Simulation summary

Task: estimate the HSE06 hybrid DFT result for monoclinic Ni₂Co(PO₄)₂ (P2₁, monoclinic).
Answer: calculated E_gap 4.75 eV

Q: What does HSE06 hybrid DFT give for monoclinic KTlOs₂O₈ (C2/m, monoclinic)?
A: The calculated E_gap is 1.77 eV.

Task: estimate the r2SCAN meta-GGA result for trigonal Zr₂Rh₁₂Si₇ (P3̄, trigonal).
Answer: calculated E_gap 0.00 eV

Task: estimate the HSE06 hybrid DFT result for tetragonal Na₅CuO₄ (P4/nmm, tetragonal).
Answer: calculated E_gap 2.08 eV

Task: estimate the r2SCAN meta-GGA result for tetragonal HfZrTa₂Si₂ (I4mm, tetragonal).
Answer: calculated E_gap 0.00 eV

Q: What does HSE06 hybrid DFT give for tetragonal Ca₂Rh₃GaSi₄ (P4̄m2, tetragonal)?
A: The calculated E_gap is 0.00 eV.

Task: estimate the r2SCAN meta-GGA result for monoclinic SrCuHgF₆ (C2, monoclinic).
Answer: calculated E_gap 1.53 eV

Task: estimate the GW (G₀W₀@r2SCAN) result for AgAl5Se8 (P-42m).
Answer: calculated E_gap 2.79 eV

Task: estimate the HSE06 hybrid DFT result for LuV2O6 (P-1).
Answer: calculated E_gap 2.61 eV

Q: What does r2SCAN meta-GGA give for Mg3MnS4 (P-43m)?
A: The calculated E_gap is 3.03 eV.

Task: estimate the r2SCAN meta-GGA result for Rh5Pt3 (P4/mmm).
Answer: calculated E_gap 0.00 eV

Task: estimate the r2SCAN meta-GGA result for triclinic Ca₂Al₃O₆F (P1̄, triclinic).
Answer: calculated E_gap 5.27 eV

Q: What does HSE06 hybrid DFT give for orthorhombic GdLuS₃ (Cmcm, orthorhombic)?
A: The calculated E_gap is 1.43 eV.

Q: What does r2SCAN meta-GGA give for tetragonal CoNiZn₂ (P4/mmm, tetragonal)?
A: The calculated E_gap is 0.00 eV.

Q: What does HSE06 hybrid DFT give for triclinic TmWO₄Cl (P1̄, triclinic) (remark: 4f levels left out)?
A: The calculated E_gap is 4.73 eV.

Task: estimate the HSE06 hybrid DFT result for triclinic C₁₅H₁₀BrFO₂S (P1̄, triclinic).
Answer: calculated E_gap 3.45 eV

Q: What does r2SCAN meta-GGA give for V4SbS8 (F-43m)?
A: The calculated E_gap is 0.00 eV.

Q: What does HSE06 hybrid DFT give for rhombohedral Cu₂CdSn₃S₈ (R3̄m, rhombohedral)?
A: The calculated E_gap is 1.53 eV.

Task: estimate the HSE06 hybrid DFT result for monoclinic Ba₂ZnF₇ (C2/c, monoclinic).
Answer: calculated E_gap 0.00 eV

Task: estimate the r2SCAN meta-GGA result for orthorhombic KHSi₂O₅ (Pnma, orthorhombic).
Answer: calculated E_gap 5.82 eV

Task: estimate the r2SCAN+rVV10 result for triclinic Li₂PbPaCl₈ (P1̄, triclinic).
Answer: calculated E_gap 1.25 eV

Q: What does HSE06 hybrid DFT give for monoclinic Ge₂P₂S₆ (P2₁/c, monoclinic)?
A: The calculated E_gap is 2.80 eV.

Q: What does HSE06 hybrid DFT give for monoclinic KYP₄O₁₂ (P2₁, monoclinic)?
A: The calculated E_gap is 7.44 eV.

Task: estimate the r2SCAN meta-GGA result for GdYPt4Sn2 (P-6m2).
Answer: calculated E_gap 0.00 eV

Q: What does GW (G₀W₀@r2SCAN) give for rhombohedral SrMnF₆ (R3̄m, rhombohedral)?
A: The calculated E_gap is 6.47 eV.

Task: estimate the r2SCAN meta-GGA result for orthorhombic Cu₅AuAl₂ (Pbam, orthorhombic).
Answer: calculated E_gap 0.00 eV

Task: estimate the r2SCAN+rVV10 result for rhombohedral SrAl₂Sb₂ (R3̄m, rhombohedral).
Answer: calculated E_gap 0.10 eV

Task: estimate the r2SCAN meta-GGA result for orthorhombic Rh₂PtSb (Immm, orthorhombic).
Answer: calculated E_gap 0.00 eV

Q: What does r2SCAN meta-GGA give for Sr3Zn4Ge4 (Immm)?
A: The calculated E_gap is 0.00 eV.

Q: What does HSE06 hybrid DFT give for Sr2Sn(OH)8 (P21/c)?
A: The calculated E_gap is 5.77 eV.

Experimentally, Cu2MnGeS4 (Pmn21) has a band gap of 1.9 eV.
Task: estimate the r2SCAN meta-GGA result for orthorhombic Cu₂MnGeS₄ (Pmn2₁, orthorhombic).
Answer: calculated E_gap 1.14 eV

Task: estimate the r2SCAN+rVV10 result for triclinic C₁₅H₉N₃O₂ (P1̄, triclinic).
Answer: calculated E_gap 2.70 eV